oxygen vacancy near the interface of nitridation-treated SiO2 on the polar surfaces of 4H-SiC, 3.9 Å into the amorphous SiO2 from interface 1, the Si face, (0001), of 4H-SiC against nitrided SiO2, at a site bonded to 2 Si; r2SCAN meta-GGA (remark: one site in one model; a metastable level in HSE06; not converged with the cell's size; the same calculation in HSE06 missed its lab check); transition level above valence band of 4H-SiC (+2/+1) 0.35 eV